Calculated properties

Compound; Case; Functional; Remark; Result
amorphous Ga-Zn-O with Ga:Zn = 1:2; "O atom (bonded to 1 Ga and 3 Zn; 3.41 Å from the defect) at an O vacancy (charge 0; the missing O was bonded to 1 Ga and 2 Zn; nearest metals Zn at 1.4 Å, Ga at 1.5 Å, Zn at 2.2 Å, Ga at 3.2 Å and Ga at 3.5 Å)"; r²SCAN; "such values missed their lab check; a learned potential made the glass"; "NQCC C_Q for ¹⁷O 2.61 MHz; asymmetry parameter η of the electric field gradient tensor 0.87"
InGaZnO4 (amorphous, low density, 5.53 g/cm³); O atom (bonded to 2 Ga and 1 Zn at 1.82 to 1.94 Å), quenched sample no. 8, free of defects; LAK on r2SCAN geometries; "such values missed their lab check; a learned potential made the glass"; NQCC C_Q for ¹⁷O 4.72 MHz